r2SCAN+rVV10 predicts that Bi2Mn [I4/mcm, No. 140] (remark: the magnetic order is undecided) has a magnetic moment per atom of 0.00 μB/atom.
r²SCAN predicts that MnKCs2F6 [I4/mmm, No. 139] (remark: the magnetic order is undecided) has a magnetic moment per atom of 0.40 μB/atom.
r2SCAN+rVV10 predicts that CsLiCrO4 [F-43m] has a magnetic moment per atom of 0.00 μB/atom.
r²SCAN predicts that NaGdRhH6 [F-43m] (remark: the magnetic order is undecided) has a magnetic moment per atom of 0.00 μB/atom.
r²SCAN predicts that AlZnNiMn3 [P3m1, No. 156] has a magnetic moment per atom of 2.01 μB/atom.
r2SCAN+rVV10 predicts that Bi4Te3Se3 [P-3m1] has a magnetic moment per atom of 0.00 μB/atom.
r²SCAN gives VNa3O3S [R3c, No. 161] a magnetic moment per atom of 0.00 μB/atom.
r²SCAN gives Ga2Hf3 [Cmmm, No. 65] a magnetic moment per atom of 0.00 μB/atom.
r²SCAN predicts that LuMg3 [Fm-3m] has a magnetic moment per atom of 0.00 μB/atom.
r2SCAN+U predicts that CoAsO4 [Imma] has a magnetic moment per atom of 0.00 μB/atom.
PBE predicts that EuIBr [Pnma] has a magnetic moment per atom of 2.33 μB/atom.
r²SCAN gives ScIrSn [P-62m] a magnetic moment per atom of 0.00 μB/atom.
PBE gives LiCrV2O6 [C2/c] a magnetic moment per atom of 0.50 μB/atom.
r²SCAN gives K2CoMnS4 [P2/m] a magnetic moment per atom of 0.00 μB/atom.
r²SCAN gives NbCu3Se3S [R3m, No. 160] a magnetic moment per atom of 0.00 μB/atom.
r²SCAN predicts that AgYbO2 [R-3m] (remark: the magnetic order is undecided) has a magnetic moment per atom of 0.00 μB/atom.
PBE predicts that OsLaBN [P4/nmm, No. 129] has a magnetic moment per atom of 0.00 μB/atom.
r²SCAN predicts that 2H-AgGaO2 [P63/mmc] has a magnetic moment per atom of 0.00 μB/atom.
r²SCAN predicts that PbCd3K2 [P6_3/mmc, No. 194] has a magnetic moment per atom of 0.00 μB/atom.
PBE gives Sn2BO3Br [P-3c1, No. 165] a magnetic moment per atom of 0.00 μB/atom.
PBE gives Co4HfMg [F-43m, No. 216] a magnetic moment per atom of 0.61 μB/atom.
HSE06 predicts that PdRbF3 [R-3m, No. 166] has a magnetic moment per atom of 0.40 μB/atom.
r2SCAN+rVV10 gives Sc2K2GeS5 [R3m, No. 160] a magnetic moment per atom of 0.00 μB/atom.
r²SCAN predicts that RuCa3LiO6 [R-3c, No. 167] has a magnetic moment per atom of 0.00 μB/atom.
r2SCAN+rVV10 predicts that Y3Pb4F17 [R-3, No. 148] has a magnetic moment per atom of 0.00 μB/atom.
r²SCAN predicts that ReSbO6 [R-3, No. 148] has a magnetic moment per atom of 0.00 μB/atom.
r²SCAN gives WMo2BC [Cmcm] a magnetic moment per atom of 0.00 μB/atom.
r²SCAN predicts that Co2NbMoO8 [P1] has a magnetic moment per atom of 0.00 μB/atom.
HSEsol gives CuAlSnS4 [P222] a magnetic moment per atom of 0.00 μB/atom.
r2SCAN+U+rVV10 gives MnFr2F5 [Cmc2_1, No. 36] (remark: the magnetic order is undecided) a magnetic moment per atom of 0.50 μB/atom.
r²SCAN gives Co2YLi [Pmma, No. 51] a magnetic moment per atom of 0.00 μB/atom.
r2SCAN+U gives LiNi3AlO5 [C2/m] a magnetic moment per atom of 0.00 μB/atom.